{"formula": "Heusler VMn2Al", "sg": "Fm-3m", "case": "(110) surface, 6.1 Å film", "xc": "MACE-MPA-0 (machine-learned potential)", "specific surface energy [J/m²]": 2.32}
{"formula": "MgCdZnO3 (11-20) surface", "sg": "P3m1", "case": "7.9 Å thick", "xc": "LDA", "remark": "doubtful: it includes the strain energy of another functional's geometry", "specific surface energy [J/m²]": 1.67}
{"formula": "IrPdSi2 (100) surface", "sg": "Pmn2_1", "case": "8.7 Å thick", "xc": "RPBE", "remark": "doubtful: it includes the strain energy of another functional's geometry", "specific surface energy [J/m²]": 1.71}
{"formula": "LiAg (001) surface", "sg": "I4_1/amd", "case": "9.1 Å thick", "xc": "PBEsol+D3", "remark": "doubtful: it includes the strain energy of another functional's geometry", "specific surface energy [J/m²]": 1.09}